Q: What does DFT (r2SCAN) give for MgRuNi2C (space group P4/mmm)?
A: The length of lattice vector a is 3.807 angstrom and the lattice parameter c is 3.975 angstrom.